DFT results

Within r²SCAN+rVV10, MgInAs (R-3m, No. 166) is found to have an absorption of a small sphere in water (400 to 700 nm) of 9.9 μm²/μm³ and an absorption of a small sphere in water (700 to 1350 nm) of 1.7 μm²/μm³.
HfNi2Ga5 (I4/mmm, No. 139) was studied in r2SCAN, where its resistivity times mean free path along worst axis equals 24.6 ×10⁻¹⁶ Ω m².